{"compound": "ordered Hf0.5Zr0.5O2", "space_group": "Pc, No. 7", "system": "tungsten-hydrogen pair (W_{Hf}–H_{i}), total magnetic moment 0 μB for q = +3 and 1 μB for q = +2", "method": "HSE06", "remark": "the pair isn't bound at some charges; such energies were too low in their lab check", "E_em^vert (e⁻ capture, initial q = +3) [eV]": 1.72, "vertical defect-to-conduction-band transition energy, initial charge +2 [eV]": 3.69}
{"compound": "diamond cubic silicon", "system": "sulfur-selenium pair (SSi–SeSi), total magnetic moment 0 μB for q = +2 and 1 μB for q = +1", "method": "HSE06", "remark": "such energies were too low in their lab check", "E_em^vert (e⁻ capture, initial q = +2) [eV]": 0.34, "vertical defect-to-conduction-band transition energy, initial charge +1 [eV]": 0.38, "E_em^vert (h⁺ capture, initial q = +1) [eV]": 0.76, "E_opt (vertical), hole photoionization to the valence band from charge +2 [eV]": 0.80}